Computed values

Ni7Au2 (P-31m, No. 162) by EAM (force field) -> lowest optical phonon at the zone centre (negative if imaginary) 69.77 cm⁻¹
SrLi2S2 (I4_1/amd, No. 141) by SevenNet-0+D3(BJ) (machine-learned potential) -> lowest optical phonon at the zone centre (negative if imaginary) -133.3 cm⁻¹
CaCuAs (P-6m2, No. 187) by DFT-r2SCAN -> lowest optical phonon at the zone centre (negative if imaginary) 108.6 cm⁻¹
ZrVTi2Si4 (Pmmm, No. 47) by PET-OMat-S (machine-learned potential) -> lowest optical phonon at the zone centre (negative if imaginary) -101.6 cm⁻¹
Ru8Ga (I4/mmm) by DFT-PBEsol -> lowest optical phonon at the zone centre (negative if imaginary) 133.1 cm⁻¹
Lu3InC (Pm-3m, No. 221) by PET-MAD-S 1.6 (machine-learned potential) -> lowest optical phonon at the zone centre (negative if imaginary) 92.27 cm⁻¹
InGaAlP3 (P3m1, No. 156), at the lattice parameters of InGaAlAs3 by PET-MAD-S 1.6 (machine-learned potential) -> lowest optical phonon at the zone centre (negative if imaginary) 67.48 cm⁻¹
SrPdBi2O6 (R3, No. 146) by vdW-DF2 -> lowest optical phonon at the zone centre (negative if imaginary) 74.45 cm⁻¹
Sc5YN6 (P4/mmm, No. 123) by DFT-PBEsol -> lowest optical phonon at the zone centre (negative if imaginary) 120.8 cm⁻¹
Rb2Sn2O3 (R-3m, No. 166), strained +1.2% in shear between [1-100] and [0001] by DFT-PBEsol -> lowest optical phonon at the zone centre (negative if imaginary) 41.59 cm⁻¹
RuCo4NiAl2 (R-3m, No. 166) by PET-OMat-S (machine-learned potential) -> lowest optical phonon at the zone centre (negative if imaginary) 112.4 cm⁻¹
Ru4AgGa5 (P4/mmm) by DFT-PBEsol -> lowest optical phonon at the zone centre (negative if imaginary) 51.17 cm⁻¹
Ca2BO3F (R-3c) by B3LYP -> lowest optical phonon at the zone centre (negative if imaginary) 24.36 cm⁻¹
ReCoGe (P-62m, No. 189) by PET-OMat-S (machine-learned potential) -> lowest optical phonon at the zone centre (negative if imaginary) 110.4 cm⁻¹
Cs4Li2PBi (Amm2) by MACE-MPA-0 (machine-learned potential) -> lowest optical phonon at the zone centre (negative if imaginary) 16.71 cm⁻¹
Cd5S2SeTe2 (Cm, No. 8) by Stillinger-Weber (force field) -> lowest optical phonon at the zone centre (negative if imaginary) 63.28 cm⁻¹